Computed values

formula; system; functional; remark; Bader charge of O (ground state) [e]; Bader charge of O (with the core hole, counting its charge) [e]
a-HfO2 functionalized with OH at 6.7 groups/nm²; "surface O atom (bonded to 2 Hf, and to Ta of the adsorbate; 1.0 Å below the adsorbate-free surface's top heavy atom) beside the adsorbed product of the step O-H* + Ta(NtBu)(NEt2)3 → O-Ta(NtBu)(NEt2)2* + HNEt2, areal coverage of 0.84 per square nanometer"; r2SCAN on r2SCAN+rVV10 geometries; "one small patch, and a learned potential made the glass; the product may have lower forms"; -1.31; -0.79